Calculated properties

- Zn3NbMg2 (space group P4/mmm): PBEsol+DMFT maximum dynamically screened moment of a d shell in the paramagnetic state 0.138 μB, highest instantaneous on-site magnetic moment of the d electrons 1.766 μB, mass enhancement m*/m 1.069
- Sn2AuNi3 (space group P6/mmm): PBEsol+DMFT maximum dynamically screened moment of a d shell in the paramagnetic state 0.097 μB, highest instantaneous on-site magnetic moment of the d electrons 0.972 μB, mass enhancement m*/m 1.407
- Zn2Ru4HfGe (space group P4/mmm): PBEsol+DMFT maximum dynamically screened moment of a d shell in the paramagnetic state 0.170 μB, highest instantaneous on-site magnetic moment of the d electrons 1.444 μB, mass enhancement m*/m 1.228
- Ag2FePd3 (space group P4/mmm): PBEsol+DMFT maximum dynamically screened moment of a d shell in the paramagnetic state 2.929 μB, highest instantaneous on-site magnetic moment of the d electrons 3.039 μB
- Fe2Si (space group P-3m1), strained +2.25% in shear between [0001] and [11-20]: PBEsol+DMFT maximum dynamically screened moment of a d shell in the paramagnetic state 2.295 μB, highest instantaneous on-site magnetic moment of the d electrons 2.569 μB
- NiSi2 (space group Pnnm), in the unit cell of PtSi2: PBEsol+DMFT maximum dynamically screened moment of a d shell in the paramagnetic state 0.034 μB, highest instantaneous on-site magnetic moment of the d electrons 1.003 μB, mass enhancement m*/m 1.095
- TaCoIr2 (space group I-4m2): PBEsol+DMFT maximum dynamically screened moment of a d shell in the paramagnetic state 0.246 μB, highest instantaneous on-site magnetic moment of the d electrons 1.502 μB, mass enhancement m*/m 1.204
- Ag4TiY (space group Cmmm): PBEsol+DMFT maximum dynamically screened moment of a d shell in the paramagnetic state 0.889 μB, highest instantaneous on-site magnetic moment of the d electrons 1.835 μB, mass enhancement m*/m 1.847